DFT (LDA) gives CoAg (P4/nmm) (on the lattice of CoPt) a magnetic moment per atom of 0.74 μB per atom. EAM (force field) predicts that Ti₃Pd₄ (I4/mmm) has a minimum optical phonon frequency ω_min at the Γ point (imaginary modes negative) of 81.30 cm^-1.